First-principles data

RPBE on rescaled r2SCAN geometries predicts that a free-standing 1.27 nm diameter [111] nanowire of NiAl (space group Pm-3m) (54 atoms per repeat, as Al27Ni27) has a density of states at the Fermi level of 0.605 states/(eV atom). DFT-PBEsol gives a surface Si vacancy on L1_2-Ni$_{3}$Si(100) with Ni/Si termination (terminating atoms displaced, lowest energy found at the periodicity of the truncated bulk) (remark: not checked against measurements; uses lower magnetic states in which it wasn't relaxed) an effective formation energy (against the bulk, stoichiometric crystal at 300 °C) of 0.85 eV. ωB97M-V//ωB97X-D3(BJ) gives the gas-phase ion-pair formation e⁻ + PbH3 → PbH2⁺ (as loosely held pieces) + H⁻ + e⁻ (remark: not checked against measurements) a thermochemical threshold energy at 0 K of 7.32 eV. r2SCAN+rVV10 gives the reaction Ru(EtCp)(dmpd) → C14H19Ru* + H* (by C-H scission; Ru(EtCp)(dmpd) = (2,4-dimethylpentadienyl)(ethylcyclopentadienyl)ruthenium) at a full inhibitor layer of butanethiol (bound by BuSH → C4H9S* + ½ H2; 5.7 per nm²) on bare Ru(0001) (1.57 nm² cell) (remark: not checked against measurements; a surface atom is drawn up, over an unknown barrier; from a constrained structure, not a true saddle) a transition-state energy (relative to the separated reactants) of 4.76 eV, an activation barrier (from the adsorbed state) of 5.30 eV and a shift of the transition-state energy by the inhibitor (inhibited less uninhibited surface, each at its best site) of 6.41 eV. ωB97M-V//PBE0-D3(BJ) predicts that the gas-phase reaction cyclo[C(CH2CH3)CH2CH2CH2CH] → cyclo[C(CH2CH3)CHCH2CHCH] + H2 (remark: not checked against measurements) has a reaction enthalpy at 298 K of 106.0 kJ/mol. r2SCAN-D4/SMD//B3LYP-D4 with no outer waters predicts that the aqueous conversion of [MnCl3(H2O)3] (octahedral, quintet) to [MnCl3(H2O)2] (square pyramidal, quintet) (water in the balanced reaction taken as liquid) (remark: not checked against measurements) has a standard Gibbs energy change at 25 °C of 10.1 kJ/mol. LAK on r2SCAN geometries gives an In atom (bonded to 6 O; 3.80 Å from the defect) at an O vacancy holding one H (charge +1; as H on metal; the missing O was bonded to 2 In and 2 Zn; nearest metals Zn at 2.0 Å, In at 2.2 Å, In at 2.2 Å, Zn at 2.5 Å and Zn at 3.5 Å) in amorphous In-Ga-Zn oxide (In:Ga:Zn = 2:1:1) (remark: such values missed their lab check, which had only other elements; a learned potential made the glass) a quadrupole coupling C_Q of ¹¹⁵In of -91 MHz. PBEsol ΔSCF on HSE06 geometries predicts that an O atom (bonded to 2 Si at 1.63 Å with an angle of 127°; 2.7 Å from the defect's centre; 2.9 Å into the amorphous SiO2 from the interface) at a Si dangling bond (backed by three Si, a model of the Pb1 centre) with added OH (charge 0; 0.5 Å into the amorphous SiO2 from the interface) in a stack of SiO$_{2}$ film on the Si(001) substrate (remark: atoms' shifts narrowly missed their lab check; one small model of the interface) has a core-level O 1s binding-energy shift (relative to the mean line inside the amorphous SiO2 without the defect) of 0.05 eV, an initial-state part of the O 1s shift (relative to the mean line inside the amorphous SiO2 without the defect) of 0.36 eV and a final-state (screening) part of the O 1s shift (relative to the mean line inside the amorphous SiO2 without the defect) of -0.31 eV. scalar-relativistic r2SCAN gives a two-atom system of uncharged Be and Mg in free space (lowest state found, repulsive part of V(R), classical collision of moving Be with stationary Mg, lab-frame projectile energy) (remark: not checked against measurements) a nuclear stopping cross section (at 137 eV) of 79.1 eV Å², a nuclear stopping cross section (at 411 eV) of 114 eV Å², a nuclear stopping cross section (at 1371 eV) of 133 eV Å² and a nuclear stopping cross section (at 4112 eV) of 124 eV Å². DFT-HSE06 predicts that the complex formed by interstitial hydrogen and interstitial hydrogen in rutile TiO$_{2}$ (charge +1, spin 1/2, about C1 symmetry, nucleus: Ti with 6 O at 1.87 to 2.03 Å, 2.87 Å from the atom with the most spin) (remark: hardly checked against measurements for such a metal; this charge is never the stable one; the orbital term is left out, and may be large) has an axial ⁴⁷Ti hyperfine coupling b (A∥ = a + 2b) of -1.03 MHz. B2GP-PLYP-D3(BJ)//ωB97X-D3(BJ) predicts that the gas-phase ion-pair formation e⁻ + BH2(NHMe) → BH(NHMe)⁺ + H⁻ + e⁻ (remark: not checked against measurements) has a thermochemical threshold energy at 0 K of 10.52 eV. LAK on r2SCAN geometries gives an O atom (bonded to 1 In and 3 Zn; 3.98 Å from the defect) at interstitial H (charge -1; as a hydroxyl; nearest metals Zn at 2.4 Å, Zn at 2.4 Å, Zn at 2.6 Å, Zn at 2.8 Å and Zn at 2.9 Å) in amorphous In-Zn oxide (In:Zn = 1:5) (remark: such values missed their lab check; a learned potential made the glass; it may ionize in a larger cell; metals trap two of the electrons, and in HSE06 such forms are almost never as stable as charge +1; includes a lasting rearrangement of the glass) a quadrupole coupling C_Q of ¹⁷O of -1.49 MHz. a collision-limit estimate on ωB97M-V//PBE0-D3(BJ) predicts that the gas-phase reaction Pt(CO)3(SMe2) → Pt(CO)3 + Me2S (remark: not checked against measurements; at the collision or kT/h limit) has a log10 of an upper bound on the high-pressure rate constant in s⁻¹ (200 °C) of 13.0. RPBE//r2SCAN+rVV10 predicts that the etch step (*Si)(*SiH)2SiH + HF(g) + H2O(g) → (*Si)(*SiH)SiHF + *SiH2 + H2O(g) (HF breaking the Si-Si chain bond, with H2O as the proton's relay) on Si(110) surface with each topmost Si atom bonded to one H atom (1.25 nm² surface cell) (remark: r2SCAN+rVV10 missed its lab check on barriers; a lower path may exist) has an activation barrier (from the adsorbed state) of 2.19 eV, a transition-state energy (relative to the separated reactants) of 1.94 eV and a reverse barrier (from the adsorbed products) of 1.65 eV. DFT-r2SCAN gives the complex formed by a substitutional fluorine impurity at the oxygen site and an oxygen-site vacancy in theta-Al$_{2}$O$_{3}$ (in the lowest-energy configuration along its migration path) (remark: a doubtful electronic state; not checked against measurements) a relaxation volume (charge +1, Fermi level at the valence band top) of -0.8 Å³ and a relaxation volume (charge +1, Fermi level at the conduction band bottom) of 6.4 Å³. r2SCAN-D4//ωB97X-D3(BJ) gives the Ru(CO)$_{4}$⁺ + PF$_{3}$⁻ channel in the electron-impact ion-pair dissociation of gas-phase Ru(CO)$_{4}$(PF$_{3}$) (remark: not checked against measurements) a thermochemical threshold energy at 0 K of 9.39 eV. CCSD(T)//ωB97X-D3(BJ) gives the splitting of a free Co(O)H$_{2}$ molecule into neutral CoH$_{2}$ and O fragments (remark: not checked against measurements; some of this molecule's thresholds have a large triples correction; spin-contaminated; a species has a lower, rearranged form; the neutral has a lower form) a bond dissociation energy at 0 K of 3.34 eV. DFT-HSE06 gives a substitutional nitrogen impurity at the oxygen site in monoclinic ZrO$_{2}$ (space group P2$_{1}$/c) (charge 0, spin 1/2, on the O site with 3 Zr at a mean 2.09 Å, about C1 symmetry, nucleus: Zr with 6 O at 2.05 to 2.27 Å and 1 N at 2.12 Å, 2.12 Å from the atom with the most spin) (remark: this charge is never the stable one; the isotropic part is numerically unsure by about 3 MHz; the isotropic part lacks core polarization) a principal ⁹¹Zr hyperfine value (smallest in size) of 11.6 MHz, a principal ⁹¹Zr hyperfine value (middle in size) of 13.8 MHz and a principal ⁹¹Zr hyperfine value (largest in size) of 14.9 MHz. CCSD(T)//ωB97X-D3(BJ) predicts that the abstraction reaction InF$_{3}$ + H → InF$_{2}$ + HF in the gas phase has a reaction enthalpy at 298 K of -134.5 kJ/mol. scalar-relativistic LDA predicts that a two-atom system of uncharged Sc and Hg in free space (lowest-lying state found, central collision (b = 0), energy in the centre-of-mass frame) (remark: not checked against measurements) has a distance of closest approach (at 1000 eV) of 0.641 Å and a distance of closest approach (at 3000 eV) of 0.4541 Å. DFT-r2SCAN predicts that B at the Ir(111)/β-Si$_{3}$N$_{4}$(0001) coincidence interface (solute at the most compressed of the Ir sites, 1.60 nm² of interface per solute, matching 25:3 surface unit cells, rotated 30°, Si$_{3}$N$_{4}$ at 3.2% and 3.2% strain) (remark: not checked against measurements; an idealized interface, with no sites tried inside the Si3N4) has a segregation energy from an interstitial site in bulk Ir (negative if bound) of -0.75 eV. LAK on r2SCAN geometries predicts that an O atom (bonded to 3 Ga; 3.18 Å from the defect) at interstitial H (charge +1; as a hydroxyl; nearest metals Ga at 2.4 Å, Ga at 2.6 Å, Ga at 2.6 Å, Ga at 2.8 Å and Ga at 3.4 Å) in amorphous Ga-Zn oxide (Ga:Zn = 5:1) (remark: such values missed their lab check; a learned potential made the glass; includes a lasting rearrangement of the glass) has a quadrupole coupling C_Q of ¹⁷O of 5.85 MHz. PBEsol + transition-state theory with r2SCAN vibrations predicts that the Si atom adsorbed on Si-terminated C54-TiSi$_{2}$(111) (ideal cut, with a the shortest axis and c the longest) (remark: the same calculation in r2SCAN missed its lab check on pure metals' adatoms; another, rearranged cut of this plane is lower; the path runs obliquely to this direction) has a log10 of the defect's own diffusion coefficient in cm²/s at 300 °C (along [-110]) of -7.5, a log10 of the surface mass-transport diffusivity δD in cm³/s at 100 °C (along [-110], stoichiometric crystal) of -23.3, a log10 of the surface mass-transport diffusivity δD in cm³/s at 300 °C (along [-110], stoichiometric crystal) of -18.9 and a log10 of the surface mass-transport diffusivity δD in cm³/s at 400 °C (along [-110], stoichiometric crystal) of -17.6. rev-vdW-DF2 gives the reaction Ni(Me-amd)* + H* → Ni* + HMe-amd* on Ni-terminated δ-Ni2Si(100) (axes b < a < c) (HMe-amd: N,N'-dimethylacetamidine, Me-amd: N,N'-dimethylacetamidinate) (remark: this method missed its lab check; the saddle is only one stage's, and another may be higher; DFT didn't follow the whole path) an activation barrier from the separately adsorbed reactants of 0.77 eV.